We ran r2SCAN+rVV10 on a cluster of 3 Co atoms on a MoSe2 monolayer (remark: this method missed its lab check; reactions weren't searched for, so a lower one may exist) and found that its energy of a form that breaks surface bonds, relative to the lowest intact form is -2.40 eV.
When a 3-atom Ta cluster on bare GaN(10-10) is calculated with r2SCAN+rVV10 (remark: this method missed its lab check; reactions weren't searched for, so a lower one may exist), the energy of a form that breaks surface bonds, relative to the lowest intact form is -1.76 eV.
We ran r2SCAN+rVV10 on a 5-atom W cluster on TiN(111), with a full layer of O in the places of the next N, and H on one O in three (remark: an idealized termination; this method missed its lab check; reactions weren't searched for, so a lower one may exist) and found that its energy of a form that breaks surface bonds, relative to the lowest intact form is -2.44 eV.
When a 6-atom Rh cluster on monolayer 1T-SnS2 is calculated with r2SCAN+rVV10 (remark: this method missed its lab check; reactions weren't searched for, so a lower one may exist), the energy of a form that breaks surface bonds, relative to the lowest intact form is -3.84 eV.
We ran r2SCAN+rVV10 on a cluster of 4 W atoms on a MoTe2 monolayer (remark: this method missed its lab check; reactions weren't searched for, so a lower one may exist) and found that its energy of a form that breaks surface bonds, relative to the lowest intact form is -4.50 eV.
We ran r2SCAN+rVV10 on a 3-atom Al cluster on Ru(0001), with a full layer of H in fcc hollows (remark: this method missed its lab check; reactions weren't searched for, so a lower one may exist) and found that its energy of a form that breaks surface bonds, relative to the lowest intact form is -0.13 eV.
We ran r2SCAN+rVV10 on a 3-atom Ta nanocluster on a single-layer 1T-HfS2 nanosheet (remark: this method missed its lab check; reactions weren't searched for, so a lower one may exist) and found that its energy of a form that breaks surface bonds, relative to the lowest intact form is -1.96 eV.
We ran r2SCAN+rVV10 on a 5-atom Cu cluster on β-Si3N4(0001) with 6.0 Si-H and 6.0 NH per nm² (remark: this method missed its lab check; reactions weren't searched for, so a lower one may exist) and found that its energy of a form that breaks surface bonds, relative to the lowest intact form is -0.30 eV.
We ran r2SCAN+rVV10 on a 4-atom Ir nanocluster on a single-layer 1T-PtSe2 nanosheet (remark: this method missed its lab check; reactions weren't searched for, so a lower one may exist) and found that its energy of a form that breaks surface bonds, relative to the lowest intact form is -3.95 eV.
We ran r2SCAN+rVV10 on a 2-atom Mo cluster on Al(111) (remark: this method missed its lab check; reactions weren't searched for, so a lower one may exist) and found that its energy of a form that breaks surface bonds, relative to the lowest intact form is -0.06 eV.
When Ir cluster with 3 atoms on Cu(100) is calculated with r2SCAN+rVV10 (remark: this method missed its lab check; reactions weren't searched for, so a lower one may exist), the energy of a form that breaks surface bonds, relative to the lowest intact form is -0.28 eV.
When Ti_5 cluster on the clean distorted cubic TaN(100) surface is calculated with DFT-PBEsol (remark: a soft, vacancy-free slab, unlike the real crystal; the same calculation in r2SCAN+rVV10 missed its lab check; reactions weren't searched for, so a lower one may exist), the energy of a form that breaks surface bonds, relative to the lowest intact form is -1.26 eV.
When Ru_2/W2N(001), tetragonal β-Mo2N prototype, unterminated is calculated with DFT-PBEsol (remark: the surface is metastable, as it has a lower form; the same calculation in r2SCAN+rVV10 missed its lab check; reactions weren't searched for, so a lower one may exist), the energy of a form that breaks surface bonds, relative to the lowest intact form is -1.77 eV.
When W_3/α-cristobalite SiO2(101), F coverage 4.9 per nm² is calculated with r2SCAN+rVV10 (remark: this method missed its lab check; reactions weren't searched for, so a lower one may exist), the energy of a form that breaks surface bonds, relative to the lowest intact form is -1.82 eV.
When Cu_3 on Ge(100)-(2×1) fully terminated by H at one H per dimer atom is calculated with r2SCAN+rVV10 (remark: this method missed its lab check; reactions weren't searched for, so a lower one may exist), the energy of a form that breaks surface bonds, relative to the lowest intact form is -0.76 eV.
When a 4-atom Ir cluster on bare β-Mo2N(001) is calculated with DFT-PBEsol (remark: the same calculation in r2SCAN+rVV10 missed its lab check; reactions weren't searched for, so a lower one may exist), the energy of a form that breaks surface bonds, relative to the lowest intact form is -1.53 eV.
We ran r2SCAN+rVV10 on 3-atom Mo cluster on the clean buckled-dimer Si(100)-p(2×2) surface (remark: this method missed its lab check; reactions weren't searched for, so a lower one may exist) and found that its energy of a form that breaks surface bonds, relative to the lowest intact form is -0.09 eV.
We ran r2SCAN+rVV10 on a cluster of 3 Nb atoms on a MoS2 monolayer (remark: this method missed its lab check; reactions weren't searched for, so a lower one may exist) and found that its energy of a form that breaks surface bonds, relative to the lowest intact form is -2.40 eV.
When a 2-atom Mo cluster on bare RuO2(110) is calculated with DFT-PBEsol (remark: the slab's magnetism may be an artefact; the same calculation in r2SCAN+rVV10 missed its lab check; reactions weren't searched for, so a lower one may exist), the energy of a form that breaks surface bonds, relative to the lowest intact form is -3.63 eV.
We ran r2SCAN+rVV10 on Mo cluster with 4 atoms on Ag(111) (remark: this method missed its lab check; reactions weren't searched for, so a lower one may exist) and found that its energy of a form that breaks surface bonds, relative to the lowest intact form is -0.94 eV.
We ran RPBE on Ti cluster with 4 atoms on Co(0001) (remark: the same calculation in r2SCAN+rVV10 missed its lab check; reactions weren't searched for, so a lower one may exist) and found that its energy of a form that breaks surface bonds, relative to the lowest intact form is 0.02 eV.
We ran r2SCAN+rVV10 on a 5-atom copper cluster on oxygen-covered W(110) (1/2 monolayer, three-fold hollows, 2×1) (remark: this method missed its lab check; reactions weren't searched for, so a lower one may exist) and found that its energy of a form that breaks surface bonds, relative to the lowest intact form is -0.29 eV.